Formula; Space group; Method; Result
LiAgI2; P4/mmm; DFT-r2SCAN; "density 5.40 g/cm³; cohesive energy 2.55 eV/atom"
BeIn2Te4; I-4; r2SCAN+rVV10; volume 31.6 Å³ per atom
NiNbS2; P6_3mc; DFT-r2SCAN; computed band gap 0.00 eV
Nb7Si2O11; P-3m1; DFT-PBEsol; formation energy -2.23 eV per atom